Simulation summary

| Crystal | Case | Method | Remark | Result |
|---|---|---|---|---|
| Hf_Ni defect 1.6 Å beneath the Ni/Si-terminated (010) surface of NiSi | shortest axis b, longest axis c, hafnium relaxes out of the lattice site | rev-vdW-DF2 | metastable, as a structure with a displaced host atom lies lower | height of Hf above the clean surface's top atoms -0.97 Å; displacement of Hf from the lattice site 0.81 Å; distance from Hf to the nearest Si 2.60 Å; distance from Hf to the nearest Ni 2.60 Å; Bader charge of Hf 1.31 e; largest displacement of a host atom 1.08 Å |
| Hf substituting for one Ru atom in the top layer of the Al/Ru-terminated RuAl(110) surface | - | rev-vdW-DF2 | - | height of Hf above the clean surface's top atoms 0.01 Å; displacement of Hf from the lattice site 0.03 Å; distance from Hf to the nearest Ru 2.75 Å; distance from Hf to the nearest Al 2.78 Å; Bader charge of Hf 1.10 e; largest displacement of a host atom 0.29 Å |